Simulation summary

When Mn2CoNi (Fm-3m) (at 6 GPa) is calculated with DFT (PBEsol), the cell parameter a is 5.643 angstrom, the ρ_calc is 8.408 g cm⁻³, the average nearest-neighbor distance is 2.444 angstrom and the Mn-site bond length averaged over the 8 nearest neighbours is 2.444 angstrom.
We ran revPBE on intermetallic PdPtNi2 (#65) and found that its magnetic moment is 0.53 μB per atom.
When As2 O9 Pb1 Sb2 (#139) (under 10 GPa pressure) is calculated with DFT (PBE) (remark: doubtful), the density of states within about 0.4 eV of the Fermi energy is 0.086 states/eV per atom.
When intermetallic Co6Pd (#12) ((001) biaxial strain, ε = +1.2%) is calculated with MEAM (force field), the V/N is 11.9 Å^3/atom.
We ran BKS (force field) on β-tridymite SiO2 (P63/mmc) (-3% biaxial strain in the (11-20) plane, other dimensions held) and found that its E_strain is 37.80 meV per atom and its average in-plane stress (tensile positive) is -12.52 GPa.
We ran PBE0@PBE on Cd1 Cs2 O6 Se2 (#166) and found that its computed band-gap energy is 5.98 eV.
We ran DFT (PBEsol) on the cadmium iron selenide CdFeSe2 (#8) (under +3% shear between [001] and [010]) and found that its magnetic moment is 0.00 μB per atom.
We ran DFT (PBEsol) on ZrGeO4 (P-4m2) and found that its enthalpy of formation is -2.38 eV atom⁻¹.
When Cd6 S1 Se1 Te4 (#143) is calculated with DFT (PBE), the conduction-band effective mass is 0.06 m_0.
When intermetallic Fe3Co2Ni (#10) is calculated with MACE-MPA-0 (machine-learned potential), the lowest q = 0 optical phonon frequency ν_opt (minus sign if imaginary) is 82.34 cm^-1.
We ran DFT (r2SCAN) on ScAuGe (P63mc) (+3% biaxial strain in the (11-20) plane, other dimensions held) and found that its E_strain is 22.22 meV per atom and its average in-plane stress (tensile positive) is 6.088 GPa.
We ran rev-vdW-DF2 on Ge8 S1 Se7 (#6) ((001) biaxial strain, ε = +2.4%) and found that its E_strain is 7.083 meV per atom and its average in-plane stress (tensile positive) is 1.968 GPa.
When B2 CoGa is calculated with DFT (PBE), the density of states within about 0.2 eV of the Fermi energy is 0.630 states/eV per atom and the ⟨vF⟩ is 2.672 10⁵ m/s.
When Al3 As3 Ga1 P1 (#160) is calculated with GFN1-xTB (tight binding), the V/N is 22.1 Å^3/atom.
We ran PET-OMat-S (machine-learned potential) on zircon-type calcium chromate ((001) biaxial strain, ε = -0.75%) and found that its E_strain is 0.617 meV per atom and its average in-plane stress (tensile positive) is -0.948 GPa.
When B1 lithium chloride (uniaxial strain ∥ [111]: -1%) is calculated with DFT (PBE), the computed direct gap Eg,dir is 6.191 eV. Measurements on unstrained LiCl (NaCl structure, Fm-3m) find a band gap of 9.3 eV.